Simulation summary

DFT (PBE) gives Al substituting for Si (site 2 of 2) in GeSi3O8 (P-4) (1 in 6) (remark: doubtful: it includes the strain energy of another functional's geometry) an energy of substitution of 2.52 eV. revTPSS predicts that Pb substituting for In in InAlN2 (I-42d) (under +1.2% of biaxial strain in the (001) plane (on the ordered crystal's own axes), 1 in 8) (remark: doubtful: it includes the strain energy of another functional's geometry) has an energy of substitution of 1.97 eV. DFT (PBE) gives a $\mathrm{N_{C}}$ center (site 4 of 4) in Si$_8$C$_5$Ge$_3$ (P-4) (1/10 substitution) (remark: doubtful: it includes the strain energy of another functional's geometry) an energy of substitution of -0.16 eV. PET-OMAD-S (machine-learned potential) predicts that a $\mathrm{P_{Se}}$ center in NbWSe$_2$Te$_2$ (P-6m2) (1/8 substitution) (remark: doubtful: it includes the strain energy of another functional's geometry) has an energy of substitution of 0.82 eV. rSCAN predicts that Ba substituting for Cs in tetragonal CsO2 (I4/mmm) (1 in 8) (remark: doubtful: it includes the strain energy of another functional's geometry) has an energy of substitution of -3.73 eV. r2SCAN meta-GGA gives a $\mathrm{Si_{Ge}}$ center in SrPd$_2$Ge$_2$ (I4/mmm) (1/10 substitution) an energy of substitution of -0.11 eV. DFT (PBE) predicts that Mg substituting for Na in NaCuO2 (C2/m) (1 in 12) has an energy of substitution of -1.84 eV. DFT (PBEsol) gives a $\mathrm{Mo_{Re}}$ center in TiReSi (P31m) (1/9 substitution) an energy of substitution of 0.44 eV. r2SCAN meta-GGA predicts that a $\mathrm{Sn_{Ga}}$ center (site 2 of 2) in ordered In$_{0.5}$GaAl$_{0.5}$O$_3$ (R3) (1/8 substitution) (remark: doubtful: it includes the strain energy of another functional's geometry) has an energy of substitution of 2.78 eV. DFT (PBE) predicts that a $\mathrm{Cd_{Ga}}$ center in ordered ScIn$_{0.5}$Ga$_{0.5}$O$_3$ (R3) (1/4 substitution) has an energy of substitution of 3.70 eV. SCAN gives a $\mathrm{Fe_{Ni}}$ center (9-fold site) in Ni$_2$Al$_5$ (P6$_3$/mmc) (1/8 substitution) (remark: doubtful: it includes the strain energy of another functional's geometry) an energy of substitution of 0.78 eV. DFT (PBEsol) predicts that a $\mathrm{C_{N}}$ center (site 5 of 8) in ordered Si$_{2.5}$Ge$_{0.5}$N$_4$ (Pm) (1/16 substitution) has an energy of substitution of 3.82 eV. PET-MAD-S 1.6 (machine-learned potential) gives a $\mathrm{Hf_{Ca}}$ center in hexagonal Laves phase CaMg$_2$ (1/12 substitution) an energy of substitution of 1.81 eV. PBE+D3 gives Cl substituting for Se (site 1 of 2) in Sn4S3Se2Te3 (Pm) (1 in 4) an energy of substitution of -0.88 eV. MACE-MPA-0+D3(BJ) (machine-learned potential) gives a $\mathrm{Bi_{Zr}}$ center in HfZrSnS$_6$ (P3m1) (1/4 substitution) an energy of substitution of 4.64 eV. MACE-MPA-0 (machine-learned potential) gives a $\mathrm{Ag_{Cu}}$ center in Ba$_2$LaCu$_2$TaO$_8$ (P4/mmm) (1/4 substitution) an energy of substitution of 1.09 eV.